Simulation summary

Within PET-OMat-S (machine-learned potential), monoclinic Cu6Pd2Sn3 [C2/m, #12] is found to have a mean atomic volume of 15.3 Å^3/atom. An isolated sheet of orthorhombic lead(II) oxide [Pnma, #62] (2 monolayers) was studied in rev-vdW-DF2, where its cleavage energy Ecl equals 0.29 J m⁻². Within HSE, a neutral missing Ge atom (V_Ge) in monoclinic W3MoGe2Si6 [C2/m, #12] (36 atoms per supercell, pure elements as reference) (remark: doubtful: it includes the strain energy of another functional's geometry) is found to have a defect formation enthalpy ΔHf of 2.39 eV. Within r2SCAN+rVV10, O-site H (H_O) in rhombohedral Rb3WO3F3 [R3, #146] (sublattice concentration 1/9) is found to have a net μ_spin per cell of 1 μ_B. Within HSE, a neutral Sn vacancy (4-fold site) in Sr2Rh4AgSn3 [P-4m2] (30-atom cell, from the pure elements) (remark: doubtful: it includes the strain energy of another functional's geometry) is found to have a defect formation enthalpy ΔHf of 2.80 eV. Within HSE, trigonal Zn6Te5S [P31m, #157] is found to have a mean atomic volume of 27.3 Å^3/atom. A neutral Ga-on-Hf antisite (Ga_Hf) (site 2 of 2) in hexagonal Hf4CuGaC2 [P-6m2, #187] (supercell size: 32 atoms) was studied in mBEEF, where its electronic density of states near the Fermi level (within about 0.4 eV) equals 0.427 states/eV per atom. La3Pt4Zn2Cd2 [Imm2] was studied in r²SCAN, where its electronic density of states near the Fermi level (within about 0.4 eV) equals 0.505 states/eV per atom and its formation energy referenced to the Immm phases of La3Pt4Zn4 and La3Pt4Cd4 equals 13.18 meV atom⁻¹. A neutral N vacancy (site 2 of 5) in GaAl4N5 [Cm] (50-atom cell, from the pure elements) was studied in HSE, where its defect formation enthalpy ΔHf equals 4.96 eV. orthorhombic TaW3S2Se6 [Pmm2, #25] was studied in GFN1-xTB (tight binding), where its electronic density of states near the Fermi level (within about 0.4 eV) equals 0.408 states/eV per atom. Within GGA-PBEsol, P-site Se (Se_P) in tetragonal MgZnSi2P4 [I-4, #82] (sublattice concentration 1/16) is found to have a substitution energy E_sub of 0.55 eV. Within vdW-DF-cx, Se-site P (P_Se) (3-fold site) in rhombohedral PbCdSe2 [R3m, #160] (sublattice concentration 1/14) is found to have a net μ_spin per cell of 0.961 μ_B and a highest spin moment of any atom of 0.503 μ_B. Within PET-OMAD-S (machine-learned potential), monoclinic Zn2Sn2PBiSb2 [C2, #5] is found to have a shear sound speed (polycrystalline) of 1.876 km/s and a Debye temperature (elastic) of 203.0 K. Within rVV10, an isolated sheet of rhombohedral TiSnPtS6 [R3, #146] (3 monolayers) is found to have a CBM effective mass of 1.04 m_e. Within SG4, a neutral missing Nb atom (V_Nb) in monoclinic NbTi3Si3Ge [Pm, #6] (supercell size: 32 atoms) (remark: doubtful: the cell, or its vacuum, may be too small for this result) is found to have an electronic density of states near the Fermi level (within about 0.4 eV) of 0.555 states/eV per atom. Within HSE, the (11-20) surface plane of rhombohedral ordered Sr0.375Ca0.625 [R-3m, #166] (4.0 Å thin film) (remark: doubtful: it includes the strain energy of another functional's geometry) is found to have a surface formation energy of 0.47 J m⁻².